Calculated properties

[PBEsol ΔSCF on r²SCAN+rVV10 geometries] hydroxylated monoclinic HfO2(-111) surface (2.3 terminal OH/nm², 2.3 bridging OH/nm²), surface Hf atom (bonded to 6 O, and to I of the adsorbate; 1.8 Å below the adsorbate-free surface's top heavy atom) beside the adsorbed product of the step O-H* + O-HfI3* → (O)2HfI2* + HI (earlier: HfI4 binds at O-H and loses I as HI), coverage 0.76 × 10¹⁴ cm⁻² (remark: its lab check passed, but had no case like this; the product may have lower forms; less sure for a transition metal in a compound): core-level Hf 4f7/2 binding-energy shift (relative to the substrate's own line) = 0.03 eV